DFT results

1. AcHgO6I in P312, +3% biaxial strain parallel to (10-10), zero out-of-plane strain: r2SCAN frequency of the lowest Γ-point optical mode (negative values denote imaginary frequencies) 38.04 cm^-1, average high-frequency dielectric constant 3.833, n_avg (long-wavelength limit, mean over directions) 1.958
2. Y3GaO in Pm-3m: PBEsol density of states within about 0.2 eV of the Fermi energy 0.519 states/eV per atom, isotropic shear modulus μ (Hill approximation) 54.03 GPa, polycrystalline Young's modulus (Hill) 135.8 GPa, elastic stiffness constant C11 177.4 GPa, elastic stiffness constant C12 50.79 GPa, elastic stiffness constant C44 48.60 GPa
3. TaReS3Te in P3m1: HSE06+D3(BJ) (remark: without LO-TO splitting) highest-frequency Γ mode without LO–TO splitting 417 cm^-1
4. HfZrMoN2 in R3m: HSE06 theoretical band-gap energy 0.00 eV
5. rock-salt GaN in Fm-3m, +3% biaxial strain in the (110) plane: PBEsol E(ε) − E(0) 26.42 meV/atom, average in-plane stress (σxx + σyy)/2 (tensile > 0) 14.45 GPa
6. CdGaAsSe in R3m: r2SCAN crystallographic density Dx 5.464 g/cm³, mean nearest-neighbour distance 2.503 Å, a 4.118 Å, unit-cell parameter c 20.86 Å, ⟨dNN⟩ (Ga site, 4-fold coordination) 2.481 Å
7. CaFeO2 in P4/mmm, on the lattice of CaCuO2: r²SCAN+SOC net magnetic moment μ 0.87 μB/atom
8. ordered BaSr0.5Ca0.5Sb in P-4m2: HSE06 theoretical band-gap energy 0.00 eV